Calculated properties

Mg substituted at the Nb position in non-crystalline NbN, mean value over the sites sampled
functional: PBEsol on r2SCAN geometries
remark: not checked against measurements; a learned potential made the glass; only 2 sites gave a value; sites were chosen for an easy hop of the host's atom
vacancy binding energy, E_b, with a neighbouring Nb vacancy (positive if attractive): 0.07 eV
E_m into a neighbouring V_Nb: 0.81 eV
ΔE_a vs Nb self-diffusion, vacancy hop (barrier difference − binding): -1.60 eV